Calculated properties

compound	space group	theory	electron-phonon resistivity at 300 K [μΩ·cm]
Sc3HfSn2C2	P3m1	r2SCAN	24.1